Computed values

With MACE-MPA-0 (machine-learned potential), we obtain for a nanosheet of ordered Sn<sub>0.5</sub>Ge<sub>0.5</sub>S a mixing enthalpy ΔH<sub>mix</sub> with respect to GeS and SnS in the same 2D structure of -10.82 meV/atom.